| compound | space group | system | functional | remark | isotropic HFCC for lanthanum-139 [MHz] | anisotropic HF constant b of ¹³⁹La (defined by A∥ = a + 2b) [MHz] |
|---|---|---|---|---|---|---|
| hexagonal La2O3 | P-3m1 | Y_La defect, charge +1, spin 1/2, about C1 symmetry, nucleus: La with 7 O at 2.32 to 2.78 Å, 2.78 Å from the atom with the most spin | DD-PBE0 on HSE06 geometries | the isotropic part lacks core polarization | -16.0 | 2.25 |